| crystal | space group | case | functional | remark | result | observed |
|---|---|---|---|---|---|---|
| ilmenite CdSnO3 | #148 | (0001) slab, 15.0 Å film | MACE-MPA-0 (machine-learned potential) | - | specific surface energy 0.63 J m-2 | - |
| Pt3PdBi3Sb5 | #1 | - | revTPSS | doubtful: it includes the strain energy of another functional's geometry | Pt3PdBi8–Pt3PdSb8 mixing energy (R-3 endmembers as reference) 10.43 meV/atom | - |
| Tl3Br2I | P-6m2 | - | WC | doubtful: it includes the strain energy of another functional's geometry | E_form -0.81 eV per atom | - |
| SnSi3C4 | #156 | point defect Ge(Si) (site 2 of 3), 1 in 12 | PET-MAD-S 1.6+D3(BJ) (machine-learned potential) | - | substitution energy E_sub 1.23 eV | - |
| Ta2AsP | #44 | (0 1 0) slab, 6.8 Å film | PBE | - | work function Φ 4.72 eV | - |
| Ga24SbTe17Se6 | P31m | - | r²SCAN+D3(BJ) | - | a-axis length 6.941 Å; lattice parameter c 33.01 Å | - |
| GeCSi4 | #2 | (1 1 0) slab, 9.2 Å film | r²SCAN | - | ionization potential (IP) 4.94 eV | - |
| Pt2Se3Te | #156 | - | SevenNet-0 (machine-learned potential) | doubtful: it includes the strain energy of another functional's geometry | E_form -0.36 eV per atom | - |
| HfTaNbC3 | #107 | - | PBE | - | density of states within about 0.4 eV of the Fermi energy 0.317 states/eV per atom | - |
| orthorhombic PtSi | #62 | (1 0 0) slab, 11.2 Å film | r²SCAN | - | work function Φ 5.03 eV | PtSi (Pnma): work function = 5.4 eV (approximate mid-value of reported values) |
| Li4Cd2SiGeO8 | #6 | - | MACE-MPA-0 (machine-learned potential) | - | GH 38.23 GPa; VRH-averaged elastic modulus E 98.85 GPa; frequency of the highest optical mode at Γ in the computed cell 844.1 cm⁻¹; Li2CdGeO4–Li2CdSiO4 mixing energy (Pmn21 endmembers as reference) 1.072 meV/atom | - |
| Ca2Y2CAs2 | #187 | - | PBEsol | - | K0 62 GPa | - |
| HfNb2CN2 | #12 | - | r²SCAN | - | a-axis length 5.506 Å; cell length b 9.454 Å; lattice parameter c 3.183 Å; ρ_calc 9.926 g cm⁻³; mean nearest-neighbor separation 2.196 Å; average distance from Hf to its 6 nearest neighbors 2.239 Å | - |
| NiAl3 | #166 | (11-20) slab, 7.0 Å film | vdW-DF-cx | - | work function Φ 4.06 eV | - |
| CdSiN2 | R3m | - | MACE-MPA-0 (machine-learned potential) | - | volume 12.6 Å^3/atom | - |
| Bi2Se2S | #10 | - | PBEsol | doubtful: it includes the strain energy of another functional's geometry | Bi2S3–Bi2Se3 mixing energy (R-3m endmembers as reference) 10.17 meV/atom | - |